Calculations on MgAgZn2Se4 in Ama2 with r2SCAN yield a near-Fermi-level density of states (DOS, window half-width ≈ 0.4 eV) of 0.390 states/eV per atom and a configurational energy (I-42m ordering taken as zero) of -13.22 meV per atom.
With r²SCAN+D3(BJ), we obtain for HfTa2Pt2S10 in C2/m (at 4.5 GPa) a near-Fermi-level density of states (DOS, window half-width ≈ 0.4 eV) of 0.282 states/eV per atom.
Calculations on Li4CrFe3O8 in P2/m (-1.6% biaxial strain in the (001) plane) with PBEsol yield a near-Fermi-level density of states (DOS, window half-width ≈ 0.4 eV) of 0.517 states/eV per atom, a spin polarisation of the electronic states near the Fermi level of -53.74 % and a largest atomic spin magnetic moment of 2.546 μB.
With PBEsol, we obtain for Co2AgCu in R-3m (spins 90° spiral) a near-Fermi-level density of states (DOS, window half-width ≈ 0.4 eV) of 1.500 states/eV per atom and a largest atomic spin magnetic moment of 1.350 μB.
With rev-vdW-DF2, we obtain for NbMo3Se7Te in P3m1 (+1% biaxial strain in the (0001) plane) (remark: doubtful: the average over energy may be far from the value at the Fermi level itself, and can even change the other way) a near-Fermi-level density of states (DOS, window half-width ≈ 0.4 eV) of 0.276 states/eV per atom.
Calculations on MnRu2Li in R-3m with PBEsol yield a near-Fermi-level density of states (DOS, window half-width ≈ 0.4 eV) of 1.034 states/eV per atom and a largest atomic spin magnetic moment of 1.447 μB.
Calculations on SrLaO4 in Cm with PBEsol yield a near-Fermi-level density of states (DOS, window half-width ≈ 0.4 eV) of 0.929 states/eV per atom.
Calculations on IrNi3Pt6Al2 in P3m1 with HSE06 yield a near-Fermi-level density of states (DOS, window half-width ≈ 0.4 eV) of 0.629 states/eV per atom.
Calculations on SrAuIn in Pnma with PBEsol yield a near-Fermi-level density of states (DOS, window half-width ≈ 0.4 eV) of 0.496 states/eV per atom, a G_Hill of 20.92 GPa, a Hill-averaged Young's modulus of 55.90 GPa, a Poisson's ratio from the Hill-averaged bulk and shear moduli of 0.336, a longitudinal sound velocity v_l (polycrystalline) of 3.125 km s⁻¹ and a transverse acoustic velocity v_T in polycrystalline form of 1.554 km s⁻¹.
With r2SCAN, we obtain for Ge3Sn8C in P3m1 (+3% biaxial strain in the (0001) plane) a near-Fermi-level density of states (DOS, window half-width ≈ 0.4 eV) of 0.153 states/eV per atom, a ΔE vs. the undeformed cell of 15.61 meV per atom and a mean in-plane stress (negative in compression) of 2.854 GPa.
With PBEsol, we obtain for Ba3SrAu2O in Cmme a near-Fermi-level density of states (DOS, window half-width ≈ 0.4 eV) of 0.770 states/eV per atom and a configurational energy (Immm ordering taken as zero) of -2.005 meV per atom.
With LDA, we obtain for Ag4Sn3Se8 in R-3m a near-Fermi-level density of states (DOS, window half-width ≈ 0.4 eV) of 0.321 states/eV per atom.
With rMS-RPBEl, we obtain for Ba2Nb5O9 in P4/mmm (+3% biaxial strain in the (001) plane, other dimensions held) a near-Fermi-level density of states (DOS, window half-width ≈ 0.4 eV) of 0.199 states/eV per atom.
Calculations on Ca2CoNi3 in C2/m (+2.4% uniaxial strain along [010]) with HSE12 yield a near-Fermi-level density of states (DOS, window half-width ≈ 0.4 eV) of 0.246 states/eV per atom, a spin polarisation of the electronic states near the Fermi level of -3.17 % and a largest atomic spin magnetic moment of 1.874 μB.
With r²SCAN+rVV10, we obtain for ordered SnZnTe0.75Se1.25 in Cmm2 (Cmm2 order with 58% unlike pairs) a near-Fermi-level density of states (DOS, window half-width ≈ 0.4 eV) of 0.107 states/eV per atom.
Calculations on Mo3AsP2 in R32 (R32 order with 58% unlike pairs) with r2SCAN yield a near-Fermi-level density of states (DOS, window half-width ≈ 0.4 eV) of 0.400 states/eV per atom and an energy per atom referenced to the R32-ordered phase with 67% unlike pairs of -13.72 meV per atom.
With SCAN, we obtain for SrCaPt6In4 in P6/mmm (remark: doubtful) a near-Fermi-level density of states (DOS, window half-width ≈ 0.4 eV) of 0.270 states/eV per atom.
With r2SCAN, we obtain for Ta2MoAl7Co in Cm a near-Fermi-level density of states (DOS, window half-width ≈ 0.4 eV) of 0.384 states/eV per atom, a G_Hill of 86.40 GPa, a Hill-averaged Young's modulus of 218.1 GPa, a Poisson's ratio from the Hill-averaged bulk and shear moduli of 0.262, a longitudinal sound velocity v_l (polycrystalline) of 6.152 km s⁻¹ and a transverse acoustic velocity v_T in polycrystalline form of 3.493 km s⁻¹.
With r²SCAN+rVV10, we obtain for CoIrPt4Al8 in C2/m (-1.6% biaxial strain in the (010) plane) a near-Fermi-level density of states (DOS, window half-width ≈ 0.4 eV) of 0.167 states/eV per atom.
With PBEsol, we obtain for Au2Sn3Pb in P-4m2 (remark: doubtful: the k-mesh, or the interpolation on it, may be too coarse) a near-Fermi-level density of states (DOS, window half-width ≈ 0.4 eV) of 0.562 states/eV per atom.
With LDA, we obtain for NbMoSe4 in Pmma a near-Fermi-level density of states (DOS, window half-width ≈ 0.4 eV) of 0.575 states/eV per atom.
With GFN1-xTB (tight binding), we obtain for TiMo2SnS8 in P2/m (at 4 GPa) a near-Fermi-level density of states (DOS, window half-width ≈ 0.4 eV) of 0.563 states/eV per atom.
With SCAN, we obtain for cobalt diphosphide in Pa-3 a near-Fermi-level density of states (DOS, window half-width ≈ 0.4 eV) of 0.709 states/eV per atom.
Calculations on Hf2Zr2NbS10 in P3m1 (at 1 GPa) with HSE06+D3(BJ) yield a near-Fermi-level density of states (DOS, window half-width ≈ 0.4 eV) of 0.132 states/eV per atom.
With PBEsol, we obtain for Nb3Co8Pt in P3m1 (at 3 GPa) a near-Fermi-level density of states (DOS, window half-width ≈ 0.4 eV) of 1.301 states/eV per atom, a spin polarisation of the electronic states near the Fermi level of -6.47 % and a largest atomic spin magnetic moment of 0.608 μB.
Calculations on Ti4CoNi3 in Cm with r2SCAN yield a near-Fermi-level density of states (DOS, window half-width ≈ 0.4 eV) of 0.736 states/eV per atom.
Calculations on anticotunnite magnesium germanide (+1.6% biaxial strain in the (001) plane) with PBEsol yield a near-Fermi-level density of states (DOS, window half-width ≈ 0.4 eV) of 0.217 states/eV per atom, a ΔE vs. the undeformed cell of 3.385 meV per atom and a mean in-plane stress (negative in compression) of 1.684 GPa.
With optPBE-vdW, we obtain for ordered In0.625Ga0.375Bi in C2/m (remark: doubtful) a near-Fermi-level density of states (DOS, window half-width ≈ 0.4 eV) of 0.620 states/eV per atom.
Calculations on TiRhP in Pnma (on the lattice of ZrRhP) with PBEsol yield a near-Fermi-level density of states (DOS, window half-width ≈ 0.4 eV) of 0.483 states/eV per atom.
Calculations on Hf7Co6 in R-3m (on the lattice of Nb7Co6) with r²SCAN+rVV10 yield a near-Fermi-level density of states (DOS, window half-width ≈ 0.4 eV) of 0.781 states/eV per atom.
Calculations on Ba3FeSn2O9 in P-3m1 (+0.8% uniaxial strain along [11-20]) with optPBE-vdW yield a near-Fermi-level density of states (DOS, window half-width ≈ 0.4 eV) of 0.149 states/eV per atom, a spin polarisation of the electronic states near the Fermi level of 32.38 %, a largest atomic spin magnetic moment of 3.199 μB, a ΔE vs. the undeformed cell of 0.408 meV per atom and a uniaxial tensile stress (negative in compression) of 1.368 GPa.
With LDA, we obtain for Co2Ag2CuRh in C2/m a near-Fermi-level density of states (DOS, window half-width ≈ 0.4 eV) of 1.018 states/eV per atom, a spin polarisation of the electronic states near the Fermi level of -57.70 % and a largest atomic spin magnetic moment of 1.734 μB.